First-principles data

- electron-impact fragmentation of AlF(NH2)2 gas into the positive ion AlF(NH2)⁺ and the negative ion NH2⁻: PBE0-D3(BJ)//ωB97X-D3(BJ) (remark: not checked against measurements) thermochemical threshold energy at 0 K 11.55 eV
- dissociative electron attachment to gas-phase MoO2ClI yielding MoO2Cl⁻ + I: B2GP-PLYP-D3(BJ)//ωB97X-D3(BJ) (remark: not checked against measurements; a ground state's spin is unsure) thermochemical threshold energy at 0 K 0.87 eV
- dissociative ionization of gas-phase TiCl2Br2 by electron impact to give TiCl2Br⁺ + Br + 2e⁻: PBE0-D3(BJ)//ωB97X-D3(BJ) (remark: not checked against measurements) thermochemical threshold energy at 0 K 12.02 eV
- the gas-phase ion-pair formation e⁻ + Sn(SH)4 → Sn(SH)3⁺ + SH⁻ + e⁻: CCSD(T)//ωB97X-D3(BJ) (remark: not checked against measurements) thermochemical threshold energy at 0 K 7.84 eV